α-cristobalite SiO2(101) with 4.9 single silanols per nm², band of the Si-O stretch of OH bonded to Hf and Si (mixed with the motion of the slab's own bonds; one mode per cell) at the reacting site after the step Hf-O-H* + HfCl4 → Hf-O-HfCl3* + HCl (earlier: HfCl4 binds at O-H and loses Cl as HCl, then H2O replaces the grafted group's Cl with OH, releasing HCl (three times)), 1.6 nm² cell by r2SCAN+rVV10 (remark: the product may have lower forms; less sure, as it couples to atoms that were held) → contribution of the assigned motion to the band 58 %